Formula  Symmetry  Case  Functional  Remark  Fermi-surface average of v_F [10⁵ m/s]
PtZn₂  P3̄m1  -  LDA (VWN)+SOC  doubtful  7.717
TaAgGa₂  P4/mmm  -  DFT-PBEsol  doubtful  6.222
SrSbAs  P3m1  -  r2SCAN+D3(BJ)  doubtful  6.725
Hf₃Si  Pm3̄m  -  HSEsol  -  4.590
SrMgAu₂  P4/mmm  -  AM05  doubtful  7.021
Y₂PdAg  P4/mmm  -  DFT-r2SCAN  -  6.161
PtAg₃  Pm3̄m  under 4 GPa  OFR2  -  8.658
SrLiCu₂  R3̄m  -  sX-LDA  -  7.374
CaLaZnCu  P3m1  -  r2SCAN+SOC  doubtful  2.467
Y₂NiZn  P4/mmm  -  LDA (VWN)+SOC  doubtful  4.167
Pd2InAl  P4/mmm  -  mBEEF  doubtful  9.130
Hf₂TaN  Cmmm  -  LDA (VWN)  doubtful  3.875